First-principles data

formula	symmetry	functional	remark	result
CaHgO2	P63/mmc	r2SCAN+D3(BJ)-ATM	-	formation energy -1.95 eV/atom
AlIn<sub>4</sub>PAs<sub>4</sub>	Imm2	DFT (r2SCAN)	-	volume 26.7 Å³/atom
HfSc<sub>2</sub>BaO<sub>6</sub>	R3	DFT-PBEsol	-	static dielectric constant 18.7
Pb<sub>4</sub>SSe<sub>3</sub>	Pmmm	hybrid DFT (HSE06)	doubtful	mean electron effective mass 0.16 m_e